Computed values

[DFT-HSE06] Rb2K3LiO2Te (Pmm2) (remark: doubtful): mh* (harmonic average over directions) = 2.467 mₑ
[DFT-r2SCAN] Co4Al3Si (cobalt aluminum silicide) (P4/mmm): compression modulus = 201 GPa
[DFT-r2SCAN] intermetallic TaVNi6 (Cmmm), uniaxially strained by +3% along [100]: DOS near EF (about ±0.2 eV) = 0.527 states/eV per atom, ΔE vs. the undeformed cell = 9.203 meV/atom, stress along the uniaxial loading direction (positive for tension) = 8.262 GPa
[DFT (LDA)] YScIn2N4 (yttrium scandium indium nitride) (R3m), -3% [0001] uniaxial strain, lateral dimensions fixed: calculated Eg (direct) = 1.454 eV
[v2-sregTM] intermetallic Ti2RhPtGa2 (P-6m2): DOS near EF (about ±0.2 eV) = 0.612 states/eV per atom
[DFT-PBEsol] Cs2PdClBr3 (Amm2): static εr = 5.2
[PET-OMAD-S (machine-learned potential)] K2AlGaSe4 (potassium aluminum gallium selenide) (I-4): largest normal-mode wavenumber at the simulation cell's Brillouin-zone center = 362.3 1/cm, ΔE_mix vs. I-42d KGaSe2 and I-42d KAlSe2 = 0.445 meV/atom
[DFT-r2SCAN] intermetallic VCr (Pm-3m): elastic stiffness constant C44 = 13.53 GPa, Hill-averaged Poisson ratio = 0.426
[DFT (LDA)] KN3 (potassium nitride) (P4/mmm): elastic stiffness constant C44 = -12.67 GPa
[PET-OMat-S (machine-learned potential)] HfTi3Mo2Pt2 (I4mm), +1.2% biaxial strain in the (110) plane: lowest Γ-point phonon frequency excluding acoustic modes (imaginary reported as negative) = 65.28 1/cm
[DFT-r2SCAN] intermetallic HfPtRhIn (F-43m): density = 14.23 g/cm³, avg. NN distance rNN = 2.819 Å, a = 6.511 Å, mean Pt-site bond distance (CN = 8) = 2.819 Å
[DFT-r2SCAN] Nb4AsP3 (Pmm2), biaxial ε∥ = -1.5%, (001) plane: first-shell P bond distance (max.) = 2.537 Å, strain along the (001) plane normal = 1.445 %
[DFT-PBEsol] HgMg3S2Te2 (P3m1): Debye temperature from elastic wave velocities = 195.6 K
[DFT-r2SCAN] LaYTl2S4 (lanthanum yttrium thallium sulfide) (P2/m): average distance from S to its 6 nearest neighbors = 3.051 Å
[PET-MAD-S 1.6+D3(BJ) (machine-learned potential)] TeAsCl (P63mc), +2.4% uniaxial strain along [1-100]: lowest Γ-point phonon frequency excluding acoustic modes (imaginary reported as negative) = 27.10 1/cm
[OFR2] SrRhGa (P4/nmm), -0.75% biaxial strain in the (001) plane: volume per atom = 23.1 Å3/atom
[PET-OMAD-S (machine-learned potential)] intermetallic Mg3CdPt4In4 (P-43m): volume per atom = 21.0 Å3/atom
[B1WC] Mg2HgGe (Fm-3m): volume per atom = 19.6 Å3/atom
[PBEsol+SOC] HfSnS2Te2 (P3m1): DOS near EF (about ±0.2 eV) = 0.242 states/eV per atom
[DFT-r2SCAN] intermetallic ZrPtNiZn (I-4m2): volume per atom = 15.3 Å3/atom
[optB88-vdW] AsSeCl (C2/m), at 3 GPa: volume per atom = 23.0 Å3/atom
[DFT-r2SCAN] SrLi4P2 (strontium lithium phosphide) (R-3m): formation enthalpy = -0.97 eV atom⁻¹
[DFT-r2SCAN] Nb2AuC (niobium gold carbide) (R-3m): a = 3.164 Å, cell parameter along the c axis = 20.80 Å, density = 10.91 g/cm³, avg. NN distance rNN = 2.363 Å
[r2SCAN+rVV10] intermetallic NbGa (Cmmm): DOS near EF (about ±0.2 eV) = 0.403 states/eV per atom, mean Fermi speed = 5.798 10⁵ m/s